compound, symmetry, system, theory, remark, top optical phonon [cm-1], measured
aluminum trichloride, "C2/m, No. 12", -, PBE+D3(BJ), without LO-TO splitting, 443, -
Co2OTe, P21/m, -, SevenNet-0 (machine-learned potential), doubtful; without LO-TO splitting, 338, -
Ga2AlB2N5, Imm2, "-3.6% biaxial strain in the (001) plane, other dimensions held", rVV10, without LO-TO splitting, 1046, -
titanium niobium sulfide TiNbS4, "P-4m2, No. 115", -, MACE-MPA-0 (machine-learned potential), without LO-TO splitting, 252, -
Ti2N2Se, Cmc21, -, SevenNet-l3i5+D3(BJ) (machine-learned potential), without LO-TO splitting, 791, -
MoCuLi2NaSe4, "P-42m, No. 111", -, PET-OMat-S (machine-learned potential), not the ground state; without LO-TO splitting, 344, -
ordered Sc0.6In0.4N, "I4/mmm, No. 139", +1% biaxial strain in the (001) plane, DFT (PBE), without LO-TO splitting, 617, -
ordered Mg0.5Zn0.5O, "R-3m, No. 166", "+2% uniaxial strain along [1-100], other dimensions held", rigid-ion Morse (force field), without LO-TO splitting, 689, -
rutile stannic oxide, "P42/mnm, No. 136", +1.6% uniaxial strain along [001], MACE-MPA-0 (machine-learned potential), without LO-TO splitting, 705, "unstrained SnO2 (rutile, P42/mnm): highest zone-centre phonon 782 cm⁻¹ (single crystal, B2g)"
LiCsTeO4, "I-4, No. 82", -, PET-MAD-S 1.6 (machine-learned potential), without LO-TO splitting, 821, -
ordered Hg0.5Zn0.5S, "P3m1, No. 156", +1% biaxial strain in the (10-10) plane, Stillinger-Weber (force field), without LO-TO splitting, 443, -
indium gallium arsenide InGa2As3, "P3m1, No. 156", -, DFT (PBEsol), without LO-TO splitting, 254, -